DFT results

Compound; Case; Theory; Remark; Result
amorphous InGaZnO₄ generated with a cooling rate of 270 K/ps; "O atom (neighbours Ga at 1.84 Å (which has 4 O), Zn at 1.94 Å (4 O), In at 2.06 Å (5 O); 2.64 Å from the defect) at an O vacancy holding one H (charge +1; as H on metal; the missing O was bonded to 1 In and 3 Zn; nearest metals Zn at 1.9 Å, Zn at 1.9 Å, Zn at 2.3 Å, In at 2.4 Å and Ga at 3.6 Å)"; r²SCAN ΔSCF; "not checked against measurements; a learned potential made the glass; without the cell's charged background, about 0.2 eV higher per unit of positive charge"; O 1s XPS binding energy shift vs. the mean over O atoms in the defect-free film 0.61 eV
bare Ru(0001); "Ru atom (in C10H9Ru; bonded to 8 C, and to 3 Ru of the surface) of reacted RuCp2 (split into C10H9Ru (on Ru) and H (on Ru)), coverage 0.99 per nm²"; r²SCAN ΔSCF on r²SCAN+rVV10 geometries; "its lab check passed, but had no case like this; other products may be lower; less sure for a transition metal in a compound"; "Ru 3d5/2 XPS peak position on a Fermi-referenced binding-energy scale calibrated with one measured line 280.07 eV; XPS chemical shift of Ru 3d5/2 from the substrate component 0.07 eV; initial-state contribution to the Ru 3d5/2 core-level shift relative to the substrate peak -0.27 eV; Ru 3d5/2 XPS shift due to final-state effects, measured from the substrate's own peak 0.34 eV"
hydroxylated α-quartz SiO₂(0001) (9.7 geminal silanols/nm²) after adsorption of 0.7 HF/nm²; removal of one surface atom as H2O(g), in-plane supercell area: 1.44 nm2; r²SCAN+rVV10; "not checked against measurements; an upper bound"; E_rem, lowest value among the sites found, any ligands sourced from the surface 0.71 eV
Si; defect pair of an O interstitial and substitutional Al, charge 0, spin 1/2, about Cs symmetry, nucleus: Si with 4 Si at 2.35 to 2.36 Å, 5.74 Å from the atom with the most spin; DD-PBE0 on HSE06 geometries; "this charge is never the stable one; probably depends on the cell's size; sensitive to the k-mesh"; spin density integrated over the atom's Voronoi cell 0.015 electrons
*CH₃CCHC(CH₃)O → *CH₃CCHC(CH₂)O + *H over Mo(110); -; harmonic transition-state theory on rev-vdW-DF2; this method missed its lab check on barriers; "log10 k_fwd (s⁻¹) at 200 °C 8.0; log10 k_fwd (s⁻¹) at 300 °C 8.8; log10 k_fwd (s⁻¹) at 400 °C 9.3; base-10 logarithm of the per-site reverse rate constant in s⁻¹ at 300 °C and unit coverages 3.3"
amorphous ZrO2; one H2O molecule, at one cell's lowest site, centred 1.95 Å from the nearest atom of the undisturbed glass, closest contact H to O 1.36 Å, at rest; r²SCAN+rVV10; "a learned potential made the glass; bonds of the glass change; for the intact gas, which may also react with the glass"; "7th highest guest harmonic frequency in the frozen-host approximation 490 cm⁻¹; 8th highest guest harmonic frequency in the frozen-host approximation 370 cm⁻¹; 9th highest guest harmonic frequency in the frozen-host approximation 260 cm⁻¹"
Ga₂O₃ in the amorphous state; "Ga atom (bonded to 4 O; to 5 O without the defect; 2.65 Å from the defect) at interstitial H (charge +1; as a hydroxyl; nearest metals Ga at 2.4 Å, Ga at 2.6 Å, Ga at 2.6 Å, Ga at 3.1 Å and Ga at 3.4 Å)"; HSE06 on r²SCAN geometries; "such values missed their lab check; a learned potential made the glass; includes a lasting rearrangement of the glass"; ⁷¹Ga quadrupolar coupling constant C_Q -18.8 MHz
free-standing (001) slab of polar orthorhombic (Pca21) Hf₀.₅Zr₀.₅O₂ with 4 cation layers; 1 O²⁻ per 53 Å² in excess on the positive surface with an equal deficit on the negative surface, 1×2 cell, Hf and Zr occupying alternate planes, polar along c; r²SCAN+rVV10; "not checked against measurements; it may have no barrier to the lower form; only metastable"; "separation of cation layers 1 and 2 (layer 1 at the face with positive polarization charge) 2.487 Å; separation of cation layers 2 and 3 (layer 1 at the face with positive polarization charge) 2.574 Å; separation of cation layers 3 and 4 (layer 1 at the face with positive polarization charge) 2.461 Å"
reaction Mo((CH3)3CN)2(N(CH3)2)* → Mo((CH3)3CN)2* + N(CH3)2* on Mo/N-terminated β-Mo2N(001); -; optB88-vdW//rev-vdW-DF2; "the same calculation in rev-vdW-DF2 missed its lab check; the program warned about an electronic state"; barrier height from the adsorbed reactant to the transition state 0.66 eV
splitting of surface-bound Ti(CH₂)(CH₃) into surface-bound Ti(CH₃) and CH₂ on the Si-terminated (210) face of TiSi (b shortest, a longest); -; harmonic transition-state theory on r²SCAN+rVV10//rev-vdW-DF2; the same calculation in rev-vdW-DF2 missed its lab check on barriers; "log10 k_fwd (s⁻¹) at 200 °C 4.2; log10 k_fwd (s⁻¹) at 300 °C 5.7; log10 k_fwd (s⁻¹) at 400 °C 6.8; base-10 logarithm of the per-site reverse rate constant in s⁻¹ at 300 °C and unit coverages 8.8"
aqueous Si–N bond cleavage by F⁻ at a SiH-NH corner site of the Si₄(NH)₆ cage model of silicon nitride (other corners H-terminated); microsolvated by 3 extra waters, 1 mol/L etchant, associative route; ωB97M-V/SMD//B3LYP-D4; this method missed its lab check; "electronic energy change on forming the reactant complex from the isolated reactants -41.2 kJ/mol; electronic energy of the first saddle point (Si–F bond formation) measured from the separated reactants -25.2 kJ/mol; first-intermediate (adduct) electronic energy relative to the free reactants -47.4 kJ/mol; electronic energy ΔE of the second TS (transfer of H) measured from the separated reactants -15.7 kJ/mol; electronic energy of the second intermediate (adduct) relative to the isolated reactants -36.9 kJ/mol; electronic energy ΔE of the third TS (rupture of the Si–N bond) measured from the isolated reactants -33.9 kJ/mol"
GaN; defect pair of Si on the Ga site and Li on the Ga site, charge -1, Cs symmetry, local vibrational mode: the highest of 5 found about its light atoms, mainly a stretch of N-Si; HSE06 at r²SCAN's lattice; further local modes may be missing; harm. freq. 876 cm⁻¹
In₂O₃ in the amorphous state; "O atom (bonded to 4 In; 3.89 Å from the defect) at an O vacancy holding two H (charge +2; as one H on metal and a hydroxyl; the missing O was bonded to 4 In; nearest metals In at 2.1 Å, In at 2.5 Å, In at 2.8 Å, In at 2.9 Å and In at 3.5 Å)"; LAK on r²SCAN geometries; "such values missed their lab check; a learned potential made the glass"; ¹⁷O quadrupole coupling C_Q (eQV_zz/h) 3.36 MHz
B-doped wurtzite GaN with B on 8.33% of cation sites; film orientation (0001), -1% biaxial strain, single quasi-random Ga₄₄B₄N₄₈ supercell, mono-domain; r²SCAN+rVV10; this method missed its lab check; piezoelectric modulus d33,f of a laterally clamped film along the surface normal 0.98 pm/V
Ga-doped wurtzite Al₀.₆₇Sc₀.₃₃N with Ga on 16.7% of cation sites; (0001)-oriented film at -1% biaxial strain, single Al₂₄Sc₁₆Ga₈N₄₈ special quasirandom structure; r2SCAN; not checked against measurements; "static dielectric constant perpendicular to c at fixed strain 9.65; c-axis static dielectric constant, strain-clamped 12.33"
the aqueous equilibrium [Zn(H2O)6]²⁺ + C3H4N2 ⇌ [Zn(C3H4N2)(H2O)5]²⁺ + H2O; ligand, in any protonation state: imidazole; ωB97M-V/SMD//B3LYP-D4 with 12 explicit outer waters; "this method missed its lab check; the method's mean absolute error on like measurements is 1.8 log units"; "log10 of the stability constant at 25 °C 4.3; ΔG°_rxn(25 °C) -24.8 kJ/mol"
180° DW on (213̄0) in wurtzite-type CuBr; IDB* wall with one kink per 2.5 unit cells, moving by kink propagation; HSE06 on r²SCAN+rVV10 geometries; "not checked against measurements; small changes of the gap are unreliable"; "calculated Eg (of a single domain, on the supercell's k-mesh) 2.2 eV; calculated Eg (with the walls, on the supercell's k-mesh) 2.0 eV; ΔE_VBM relative to a single domain 0.01 eV; Ec − Ec(single domain) -0.15 eV"
MoBr(CO)⁺ + Br + 2e⁻ channel in electron ionization of gaseous MoBr₂(CO); -; ωB97M-V//ωB97X-D3(BJ); not checked against measurements; 0 K thermochemical limit for the reaction 10.83 eV
amorphous HfO2 with 6.7 OH per nm²; "surface Hf atom (bonded to 6 O, and to N of the adsorbate; 1.4 Å below the adsorbate-free surface's top heavy atom) beside intact adsorbed ZrCp(NMe2)3, coverage 0.84 per nm²"; PBEsol ΔSCF on r²SCAN+rVV10 geometries; "its lab check passed, but had no case like this; one small patch, and a learned potential made the glass; its calibration, in a metal, may not carry over; a bond of the surface opens; less sure for a transition metal in a compound"; Hf 4f7/2 core-electron binding energy (CEBE) from the adsorbate-free substrate's vacuum level on a scale anchored to one measured line 20.68 eV
single W-for-Ti substitution 0.2 Å under the mixed Si–Ti termination of Ti₅Si₃(0001); -; BEEF-vdW on rescaled rev-vdW-DF2 geometries; the same calculation in rev-vdW-DF2 missed its lab check on pure metals; "W-for-Ti substitution energy vs. solid tungsten and titanium 0.99 eV; energy of segregation from the corresponding site 5.1 Å deep to this site (negative if favorable) 0.01 eV"
AlN; Fe on the Al site, energetically preferred configuration in each charge state; r2SCAN; not checked against measurements; "lowest principal value of the elastic dipole tensor for q = +1, EF = E_VBM (positive = expansive) 0.7 eV; second-largest principal value of the elastic dipole tensor Pij at q = +1 with the Fermi level at the valence band edge (positive sign for expansion) 0.7 eV; highest elastic dipole principal value for the defect with charge +1, Fermi level at the top of the valence band (expansion positive) 3.1 eV"
amorphous ternary oxide containing indium and zinc in a mole ratio of 2 to 1; "Zn atom (bonded to 4 O; 3.75 Å from the defect) at an O vacancy holding one H (charge -1; as H on metal; the missing O was bonded to 3 In; nearest metals In at 2.0 Å, In at 2.0 Å, In at 2.2 Å, In at 3.3 Å and In at 3.8 Å)"; LAK on r²SCAN geometries; "such values missed their lab check; a learned potential made the glass; the structure isn't a minimum in HSE06; it may ionize in a larger cell; metals trap two of the electrons, and in HSE06 such forms are almost never as stable as charge +1; includes a lasting rearrangement of the glass; the sign means little, as η is near 1"; ⁶⁷Zn NQCC (C_Q) 18.0 MHz
zircon-type HfSiO₄; Hf vacancy, charge +1, spin 1/2, about C1 symmetry, nucleus: Hf with 8 O at 2.11 to 2.29 Å, 4.22 Å from the atom with the most spin; PBEsol on HSE06 geometries; the state is in doubt; spin density integrated over the atom's Voronoi cell 0.000 electrons
clean c-TaN(100) substrate, distorted, after H₂ adsorption; molecularly adsorbed at 0.65 per nm²; r²SCAN+rVV10; "the thin slab distorts; the surface is metastable, as it has a lower form"; "substrate deformation energy E_def,sub 0.03 eV; adsorbate distortion energy 0.01 eV; E_int between the deformed adsorbate and surface -0.21 eV; nonlocal dispersion contribution to the adsorption energy -0.07 eV; ΔZPE of adsorption 0.12 eV; highest adsorbate harmonic frequency 4070 cm⁻¹"